Calculated properties

compound & symmetry & case & functional & remark & E$_{surf}$ [J/m^2] \\
\hline
FeO$_3$Sb (201) surface & Pnma & - & r2SCAN+U & perhaps lowered by a distortion & 0.3 \\
Cu$_2$Ga$_8$La (105) surface & I4/mmm & - & DFT-r2SCAN & - & 0.9 \\
AsIn$_2$P (112) surface & P-4m2 & - & r2SCAN+rVV10 & - & 0.8 \\
Mn2NiBe & P4/nmm & (111) surface & DFT-r2SCAN & - & 2.1 \\
AsBi$_2$Sb (0001) surface & R3m & - & r2SCAN+rVV10 & - & 0.4 \\
AlF$_4$In (11-2) surface & Cc & - & DFT-r2SCAN & - & 0.4 \\
Ga2OF4 & P-3c1 & (0001) surface & DFT-r2SCAN & - & 0.7 \\
Al$_2$Be$_3$GeSe$_4$ (11-2) surface & C2 & - & r2SCAN+rVV10 & - & 0.8 \\
AgDyMgPd (331) surface & F-43m & - & DFT-r2SCAN & - & 1.1 \\
BaBr$_4$Zn (102) surface & Pnna & - & DFT-r2SCAN & - & 0.2 \\
Pt$_2$Si (20-21) surface & P-62m & - & DFT-r2SCAN & - & 1.5 \\
O$_7$P$_2$Ti (010) surface & Pc & - & r2SCAN+rVV10 & - & 0.7 \\
BiLa$_2$Mg (211) surface & Fm-3m & - & DFT-r2SCAN & - & 0.6 \\
HgIn2SnP4 & I-42m & (102) surface & DFT-r2SCAN & - & 0.7 \\
CuF$_2$K$_3$O$_2$ (107) surface & Immm & - & r2SCAN+rVV10 & - & 0.4 \\
epsilon-NTi$_2$ (211) surface & P4$_2$/mnm & - & DFT-r2SCAN & - & 2.7 \\